First-principles data

According to MACE-MPA-0 (machine-learned potential), CaCdZn2O4 (Amm2) has a K_0 of 93 GPa.
At the DFT (LDA) level, Ag at the Cu position (Ag_Cu) in AlCu (R-3m) (1 out of 16) shows a unit-cell parameter a of 2.741 Å, a lattice parameter c of 12.11 Å, an average distance from the impurity site to the 12 nearest atoms of 2.705 Å and a relative change in volume per atom of 1.424 %.